Simulation summary

r²SCAN run on IrPtGe2 in P21/m finished: iridium 5d density of states at the Fermi energy per eV per iridium atom = 0.16, platinum 5d density of states at the Fermi energy per eV per platinum atom = 0.094, germanium 4s density of states at the Fermi energy per eV per germanium atom = 0.023, germanium 4p density of states at the Fermi energy per eV per germanium atom = 0.11
r²SCAN run on CaAuZnSi2 in I-4m2 finished: calcium 3d density of states at the Fermi energy per eV per calcium atom = 0.21, gold 5d density of states at the Fermi energy per eV per gold atom = 0.081, zinc 3d density of states at the Fermi energy per eV per zinc atom = 0.010, silicon 3p density of states at the Fermi energy per eV per silicon atom = 0.25